r2SCAN+rVV10 run on adsorbate-free Co(0001), surface Co atom (bonded to 9 Co, and to In of the adsorbate; level with the adsorbate-free surface's top heavy atom; one of 3 alike) beside reacted InMe3 (split into CH3In (on Co) and 2 × CH3 (on Co)), adsorption density 1.19 nm⁻² (remark: other products may be lower) finished: minimum Co–Co bond length = 2.40 Å, longest Co–Co bond length = 2.49 Å, Co–In bond length to the adsorbate = 2.73 Å